## GaAlN2 (R3m), +2.25% shear strain between [11-20] and [1-100]
GGA-PBEsol results
energy relative to the unstrained cell: 2.274 meV/atom
shear stress: 2.966 GPa

## B1 erbium monosulfide, -1.2% uniaxial strain along [001]
MACE-MPA-0 (machine-learned potential) results
remark: not the ground state
energy relative to the unstrained cell: 2.104 meV/atom
uniaxial stress, positive in tension: -2.821 GPa

## SrPbTi2O6 (I-42m), +4.5% biaxial strain in the (001) plane
PET-OMAD-S (machine-learned potential) results
energy relative to the unstrained cell: 42.68 meV/atom
mean in-plane stress, positive in tension: 12.28 GPa

## rock-salt BaSe (Fm-3m), +1.5% biaxial strain in the (001) plane, other dimensions held
GGA-PBE results
energy relative to the unstrained cell: 4.128 meV/atom
mean in-plane stress, positive in tension: 1.282 GPa

## Cd3 Mg2 O8 Zn3 (No. 156), +1.2% biaxial strain in the (11-20) plane
GGA-PBEsol results
energy relative to the unstrained cell: 1.783 meV/atom
mean in-plane stress, positive in tension: 1.920 GPa

## ordered Si0.5Ge0.5 (No. 12), +1.5% biaxial strain in the (100) plane
GFN1-xTB (tight binding) results
energy relative to the unstrained cell: 4.805 meV/atom
mean in-plane stress, positive in tension: 2.178 GPa

## ordered AlP0.5As0.5 (No. 160), -2.4% biaxial strain in the (0001) plane
GFN1-xTB (tight binding) results
energy relative to the unstrained cell: 12.06 meV/atom
mean in-plane stress, positive in tension: -3.893 GPa

## Ge1 O8 Si2 Sn1 (No. 5), -0.8% uniaxial strain along [100]
SevenNet-0 (machine-learned potential) results
energy relative to the unstrained cell: 0.111 meV/atom
uniaxial stress, positive in tension: -0.256 GPa

## Al1 In1 S3 (No. 194), -1% uniaxial strain along [11-20]
GGA-PBEsol results
energy relative to the unstrained cell: 0.422 meV/atom
uniaxial stress, positive in tension: -0.647 GPa

## Hf1 Li8 O6 (No. 148), +2.4% biaxial strain in the (11-20) plane, other dimensions held
PET-OMAD-S+D3(BJ) (machine-learned potential) results
energy relative to the unstrained cell: 7.387 meV/atom
mean in-plane stress, positive in tension: 5.596 GPa

## ordered W0.5Mo0.5N (No. 25), +1.5% biaxial strain in the (010) plane
GGA-PBEsol results
remark: doubtful: it includes the strain energy of another functional's geometry
energy relative to the unstrained cell: 21.26 meV/atom

## Pt3 Se5 Te1 (No. 156), +3% biaxial strain in the (0001) plane
PBE+D3(BJ) results
energy relative to the unstrained cell: 19.87 meV/atom
mean in-plane stress, positive in tension: 5.154 GPa

## β-LiAl (Fd-3m), +2% biaxial strain in the (111) plane
MACE-MPA-0 (machine-learned potential) results
energy relative to the unstrained cell: 5.028 meV/atom
mean in-plane stress, positive in tension: 2.432 GPa

## A-type scandium oxide, +3.6% uniaxial strain along [11-20], other dimensions held
PET-MAD-S 1.6 (machine-learned potential) results
energy relative to the unstrained cell: 12.56 meV/atom
uniaxial stress, positive in tension: 9.836 GPa

## Fe4 Pd1 Pt3 (No. 65), +0.5% biaxial strain in the (010) plane
EAM (force field) results
energy relative to the unstrained cell: 0.580 meV/atom
mean in-plane stress, positive in tension: 1.439 GPa

## zincblende mercury selenide (No. 216), -1.2% biaxial strain in the (111) plane
PBEsol+D3(BJ)-ATM results
energy relative to the unstrained cell: 2.127 meV/atom
mean in-plane stress, positive in tension: -1.003 GPa

## Ag11 Cu1 Sn4 (No. 42), -3% biaxial strain in the (010) plane
GGA-PBE results
remark: doubtful
energy relative to the unstrained cell: 10.57 meV/atom

## Ge1 H2 Mg2 O5 (No. 44), +4.5% shear strain between [010] and [001]
MACE-MPA-0 (machine-learned potential) results
energy relative to the unstrained cell: 1.008 meV/atom
shear stress: 0.566 GPa

## TaNbFe4In2 (R-3m), +2.4% biaxial strain in the (0001) plane, other dimensions held
revPBE results
energy relative to the unstrained cell: 22.52 meV/atom
mean in-plane stress, positive in tension: 9.332 GPa

## C2 Ca1 Cd1 O6 (No. 148), +0.5% biaxial strain in the (10-10) plane
PET-OMat-S (machine-learned potential) results
energy relative to the unstrained cell: 0.213 meV/atom
mean in-plane stress, positive in tension: 0.561 GPa

## rocksalt aluminum nitride, +1.6% biaxial strain in the (111) plane, other dimensions held
PBE+D4 results
energy relative to the unstrained cell: 9.334 meV/atom
mean in-plane stress, positive in tension: 11.00 GPa

## Sr2FeNiO6 (P4/mmm), +3.38% shear strain between [001] and [100]
MACE-MPA-0 (machine-learned potential) results
energy relative to the unstrained cell: 3.346 meV/atom
shear stress: 2.638 GPa

## ordered WS0.5Se1.5, atomically thin sheet, -0.8% uniaxial strain in its plane, at right angles to a shortest lattice vector
Stillinger-Weber (force field) results
energy relative to the unstrained cell: 0.741 meV/atom
uniaxial stress, positive in tension: -0.989 N/m

## chalcopyrite copper gallium diselenide (No. 122), -1.6% biaxial strain in the (001) plane
PET-OMAD-S (machine-learned potential) results
energy relative to the unstrained cell: 2.579 meV/atom
mean in-plane stress, positive in tension: -1.209 GPa